{"formula": "Si vacancy with added H near the interface of SiO2 on the polar faces of 4H-SiC", "case": "3.2 Å inside 4H-SiC from interface 1, SiO2/4H-SiC on the (0001) Si face", "xc": "DFT-r2SCAN", "remark": "one site in one model; the defect moves or rebonds away from this site; not checked against measurements", "binding energy (positive if bound) relative to interstitial H 7.0 Å into the 4H-SiC (Fermi level at the VBM of 4H-SiC) [eV]": 1.28}